Calculated properties

With PBE0-D3(BJ)//ωB97X-D3(BJ), we obtain for the gas-phase dissociative electron attachment e⁻ + TiF(NMe2) → TiF⁻ + NMe2 (remark: not checked against measurements) a thermodynamic threshold (T = 0 K) of 2.62 eV. Calculations on the gas-phase dissociative ionization e⁻ + NiCl2(PH3) → NiCl(PH3)⁺ + Cl + 2 e⁻ with PBE0-D3(BJ)//ωB97X-D3(BJ) (remark: not checked against measurements) yield a thermodynamic threshold (T = 0 K) of 11.16 eV. With CCSD(T)//ωB97X-D3(BJ), we obtain for the capture of a free electron by vapor-phase SiCl(NH2)3 with dissociation to SiCl(NH2)2⁻ + NH2 (remark: not checked against measurements) a thermodynamic threshold (T = 0 K) of 3.20 eV. With PBE0-D3(BJ)//ωB97X-D3(BJ), we obtain for the electron-induced heterolytic cleavage TiCl3(NH3) → TiCl2(NH3)⁺ + Cl⁻ in the gas phase (remark: not checked against measurements) a thermodynamic threshold (T = 0 K) of 7.72 eV. Calculations on the gas-phase ion-pair formation e⁻ + BH2(OMe) → BH2⁺ + OCH3⁻ + e⁻ with CCSD(T)//ωB97X-D3(BJ) (remark: not checked against measurements) yield a thermodynamic threshold (T = 0 K) of 12.70 eV. Calculations on the gas-phase dissociative electron attachment e⁻ + MeCH=NH → CH2CHNH⁻ + H (parent molecule: ethanimine) with ωB97M-V//ωB97X-D3(BJ) (remark: not checked against measurements) yield a thermodynamic threshold (T = 0 K) of 2.73 eV. Calculations on the gas-phase reaction e + GeHFCl → GeHCl + F⁺ + 2e with ωB97M-V//ωB97X-D3(BJ) (remark: not checked against measurements) yield a thermodynamic threshold (T = 0 K) of 21.19 eV. With B2GP-PLYP-D3(BJ)//ωB97X-D3(BJ), we obtain for the electron-induced heterolytic cleavage MoHF5 → MoF5⁺ + H⁻ in the gas phase (remark: not checked against measurements) a thermodynamic threshold (T = 0 K) of 10.55 eV. Calculations on the gas-phase dissociative ionization e⁻ + Ir(MeCp)(C2H4) → Ir(C2H4) + MeCp⁺ + 2 e⁻ with B2GP-PLYP-D3(BJ)//ωB97X-D3(BJ) (remark: not checked against measurements; a ground state's spin is unsure) yield a thermodynamic threshold (T = 0 K) of 12.02 eV. With B2GP-PLYP-D3(BJ)//ωB97X-D3(BJ), we obtain for the gas-phase dissociative ionization e⁻ + AlOF → AlO + F⁺ + 2 e⁻ (remark: not checked against measurements) a thermodynamic threshold (T = 0 K) of 23.44 eV. Calculations on the gas-phase dissociative ionization e⁻ + SiH2(nBu) → SiH(nBu) + H⁺ + 2 e⁻ with CCSD(T)//ωB97X-D3(BJ) (remark: not checked against measurements) yield a thermodynamic threshold (T = 0 K) of 16.46 eV. With CCSD(T)//ωB97X-D3(BJ), we obtain for dissociative electron attachment to gas-phase SiClBr2I yielding SiClBr2⁻ + I (remark: not checked against measurements) a thermodynamic threshold (T = 0 K) of -0.10 eV.